| formula | symmetry | theory | result |
|---|---|---|---|
| Sn$_6$Pd$_6$Ca | Immm, orthorhombic | r²SCAN | average QTAIM atomic volume of Ca 13.9 Å3; average QTAIM atomic volume of Pd 18.5 Å3; average QTAIM atomic volume of Sn 21.2 Å3 |
| TlMg4Mn6O15 | R32 | r2SCAN+U | average QTAIM atomic volume of Tl 28.3 Å3; average QTAIM atomic volume of Mg 4.6 Å3; average QTAIM atomic volume of Mn 7.2 Å3; average QTAIM atomic volume of O 13.1 Å3 |
| Ta5Mo | P2/m | r²SCAN | average QTAIM atomic volume of Ta 17.5 Å3; average QTAIM atomic volume of Mo 18.2 Å3 |
| NpMn$_3$O$_6$F$_2$ | C2/m, monoclinic | r2SCAN+U | average QTAIM atomic volume of Mn 8.7 Å3; average QTAIM atomic volume of Np 14.6 Å3; average QTAIM atomic volume of O 13.4 Å3; average QTAIM atomic volume of F 13.4 Å3 |
| TmScIn2Te4 | P2/m | r2SCAN+rVV10 | average QTAIM atomic volume of Tm 16.5 Å3; average QTAIM atomic volume of Sc 12.3 Å3; average QTAIM atomic volume of In 28.6 Å3; average QTAIM atomic volume of Te 41.0 Å3 |
| In$_3$AgY$_6$ | P2$_1$/m, monoclinic | r²SCAN | average QTAIM atomic volume of Y 20.1 Å3; average QTAIM atomic volume of Ag 36.9 Å3; average QTAIM atomic volume of In 38.6 Å3 |
| Pt$_2$GeBi$_3$ | Pm, monoclinic | r2SCAN+rVV10 | average QTAIM atomic volume of Pt 23.7 Å3; average QTAIM atomic volume of Ge 18.8 Å3; average QTAIM atomic volume of Bi 26.4 Å3 |
| AuPtBa$_2$ | P2$_1$/m, monoclinic | r²SCAN | average QTAIM atomic volume of Ba 28.3 Å3; average QTAIM atomic volume of Pt 35.1 Å3; average QTAIM atomic volume of Au 34.2 Å3 |
| ordered Ba$_{0.75}$Sr$_{0.25}$Mg$_2$ | P3m1, trigonal | r²SCAN | average QTAIM atomic volume of Ba 34.1 Å3; average QTAIM atomic volume of Sr 25.5 Å3; average QTAIM atomic volume of Mg 34.0 Å3 |
| In4ICl3 | Cmmm | r2SCAN+rVV10 | average QTAIM atomic volume of In 30.9 Å3; average QTAIM atomic volume of I 47.1 Å3; average QTAIM atomic volume of Cl 33.0 Å3 |
| Ga$_3$PtY$_3$Ge$_2$ | P$\bar{6}$2m, hexagonal | r²SCAN | average QTAIM atomic volume of Y 15.8 Å3; average QTAIM atomic volume of Pt 25.0 Å3; average QTAIM atomic volume of Ga 17.9 Å3; average QTAIM atomic volume of Ge 26.3 Å3 |
| YGeF7 | P21 | r²SCAN | average QTAIM atomic volume of Y 11.8 Å3; average QTAIM atomic volume of Ge 5.4 Å3; average QTAIM atomic volume of F 14.2 Å3 |
| Bi$_3$Yb$_4$ | I$\bar{4}$3d, cubic | r2SCAN+rVV10 | average QTAIM atomic volume of Yb 18.9 Å3; average QTAIM atomic volume of Bi 44.7 Å3 |
| V$_5$TaC$_4$ | C2/m, monoclinic | r²SCAN | average QTAIM atomic volume of Ta 10.0 Å3; average QTAIM atomic volume of V 10.8 Å3; average QTAIM atomic volume of C 11.0 Å3 |
| Ta6VMo | I4/mmm | r²SCAN | average QTAIM atomic volume of Ta 17.8 Å3; average QTAIM atomic volume of V 12.5 Å3; average QTAIM atomic volume of Mo 18.9 Å3 |
| Zn$_2$Rh$_4$TiZr | P4/mmm, tetragonal | r²SCAN | average QTAIM atomic volume of Zr 12.0 Å3; average QTAIM atomic volume of Ti 9.1 Å3; average QTAIM atomic volume of Rh 18.0 Å3; average QTAIM atomic volume of Zn 11.6 Å3 |